{"formula": "Cs4V2S5", "sg": "Cm", "case": "-2.4% biaxial strain in the (010) plane", "xc": "PBEsol", "net magnetic moment [μB/atom]": 0.36}
{"formula": "orthorhombic Cs2NiP2", "sg": "Cmcm, No. 63", "xc": "PBE", "net magnetic moment [μB/atom]": 0.00}
{"formula": "cubic Ba2YbRuO6", "sg": "Fm-3m, No. 225", "xc": "r2SCAN", "remark": "4f moments left out", "net magnetic moment [μB/atom]": 0.30}
{"formula": "hexagonal TiReSe4", "sg": "P-6m2, No. 187", "case": "on the lattice of WReSe4", "xc": "PBE+D3(BJ)", "net magnetic moment [μB/atom]": 0.08}
{"formula": "rhombohedral Nd2AlGaO6", "sg": "R-3, No. 148", "case": "+3% biaxial strain in the (0001) plane", "xc": "PBEsol", "net magnetic moment [μB/atom]": 0.60}
{"formula": "orthorhombic Pb2TiRuO6", "sg": "Pmm2, No. 25", "case": "+1.6% biaxial strain in the (001) plane", "xc": "r2SCAN", "net magnetic moment [μB/atom]": 0.20}
{"formula": "cobalt blue (CoAl2O4)", "case": "+3.6% biaxial strain in the (001) plane, other dimensions held", "xc": "HSE06", "net magnetic moment [μB/atom]": 0.00}
{"formula": "AsNiO3", "sg": "R-3c", "xc": "revPBE", "remark": "not the ground state", "net magnetic moment [μB/atom]": 0.24}